Computed values

Within MACE-MPA-0 (machine-learned potential), Ti4TaN4 in I4/m is found to have a wavenumber of the lowest-lying optical phonon at the Brillouin zone centre (negative if imaginary) of 108.2 cm-1.

Within rVV10, ScSeCl in Pmmn is found to have a wavenumber of the lowest-lying optical phonon at the Brillouin zone centre (negative if imaginary) of 81.96 cm-1.

Within PET-OMat-S (machine-learned potential), Hf2Au2In in P42/mnm is found to have a wavenumber of the lowest-lying optical phonon at the Brillouin zone centre (negative if imaginary) of 47.97 cm-1.

YScZnIn in F-43m was studied in PET-OMat-S (machine-learned potential), where its wavenumber of the lowest-lying optical phonon at the Brillouin zone centre (negative if imaginary) equals 117.8 cm-1.

Na6CdGe2 in C2/m was studied in PBEsol, where its wavenumber of the lowest-lying optical phonon at the Brillouin zone centre (negative if imaginary) equals 53.91 cm-1.

Within PBEsol, Co3PdNi3 in I4mm is found to have a wavenumber of the lowest-lying optical phonon at the Brillouin zone centre (negative if imaginary) of 92.04 cm-1.

Ti3VC2Sb2 in P3m1 was studied in PET-OMAD-S (machine-learned potential), where its wavenumber of the lowest-lying optical phonon at the Brillouin zone centre (negative if imaginary) equals 83.78 cm-1.

Zr2TiS4Se2 in Cm was studied in PET-OMat-S+D3(BJ) (machine-learned potential), where its wavenumber of the lowest-lying optical phonon at the Brillouin zone centre (negative if imaginary) equals 38.87 cm-1.